Computed values

At the PBEsol level, ordered AgCl0.5Br0.5 (Amm2) shows a formation energy of -0.37 eV/atom.

At the PET-OMat-S (machine-learned potential) level, WC-type NbN (P-6m2) shows a formation energy of -1.15 eV/atom. When NbN (phase not stated) is measured, the formation enthalpy is -236.4 kJ/mol (298.15 K).

According to PBE+U, Cr2Mg3O7 (Cmcm) has a formation energy of -2.46 eV/atom.

At the r²SCAN level, Ga4Br7 (R-3m) shows a formation energy of -0.86 eV/atom.

According to LDA, ordered Cd0.5Hg0.5S0.5Se0.5 (P3m1) has a formation energy of -0.46 eV/atom.

At the SevenNet-l3i5 (machine-learned potential) level, Ni3Pd3Si2 (Pmmm) shows a formation energy of -0.40 eV/atom.

According to PET-OMat-S (machine-learned potential), Sb4N5 (I4/m) has a formation energy of 0.76 eV/atom.

According to r²SCAN, Cu7NaO4 (P2/m) (remark: doubtful: it includes the strain energy of another functional's geometry) has a formation energy of -0.63 eV/atom.

According to vdW-DF, ReWSeTe3 (P3m1) (remark: doubtful: it includes the strain energy of another functional's geometry) has a formation energy of 0.26 eV/atom.

At the PBEsol level, NaMgGa2Ge2 (P3m1) shows a formation energy of -0.11 eV/atom.

According to LDA, Heusler Ga2RhLi has a formation energy of -0.59 eV/atom.

According to PET-MAD-S 1.6 (machine-learned potential), Be2LiGe2 (P4/nmm) has a formation energy of 0.00 eV/atom.

According to r²SCAN, Hf4C3N (Pm-3m) has a formation energy of -1.39 eV/atom.

At the LDA level, TaSiC2 (P3m1) (remark: doubtful: it includes the strain energy of another functional's geometry) shows a formation energy of 0.02 eV/atom.

At the PBE level, Ni4ScSb2 (P42/mnm) shows a formation energy of -0.37 eV/atom.

At the SevenNet-l3i5 (machine-learned potential) level, AgRbCl2 (P-3m1) shows a formation energy of -1.17 eV/atom.

At the rev-vdW-DF2 level, ZnSnS2 (P-6m2) shows a formation energy of -0.52 eV/atom.

According to r²SCAN+rVV10, ordered Hf0.5Zr0.5Se1.5Te0.5 (P3m1) (remark: doubtful: it includes the strain energy of another functional's geometry) has a formation energy of -1.42 eV/atom.

According to WC, half-Heusler ZrCoSb (F-43m) has a formation energy of -0.84 eV/atom.

According to PBEsol, GaLa6Mg (P4/mmm) has a formation energy of -0.15 eV/atom.

According to optB88-vdW, lead metastannate (PbSnO3) (Amm2) has a formation energy of -1.63 eV/atom.

At the PBEsol level, HfMgCu2Se4 (P-3m1) shows a formation energy of -0.54 eV/atom.

At the PW91 level, Ni2AuCoSi4 (Pm) shows a formation energy of -0.29 eV/atom.

According to PBE+U, Pt4Gd3Ge6 (P21/m) has a formation energy of -0.87 eV/atom.

According to revPBE, PbLi2O2 (C2/c) has a formation energy of -1.38 eV/atom.

At the r²SCAN level, strontium nitride iodide (Sr2NI) (R-3m) shows a formation energy of -1.38 eV/atom.

At the MACE-MPA-0 (machine-learned potential) level, Y2ZrSiO7 (Cm) shows a formation energy of -3.45 eV/atom.

At the r²SCAN level, ZnSnO2 (P4mm) (remark: doubtful: it includes the strain energy of another functional's geometry) shows a formation energy of -1.24 eV/atom.

According to PBEsol, TaZrSi2 (Pmc21) has a formation energy of -0.74 eV/atom.

At the PBE level, Pd3ZrSi2Ge2 (Pm) shows a formation energy of -0.41 eV/atom.

At the PET-MAD-S 1.6 (machine-learned potential) level, Sn2C5Si (P3m1) shows a formation energy of 1.09 eV/atom.

At the PBE level, SiSn (Cm) shows a formation energy of 0.15 eV/atom.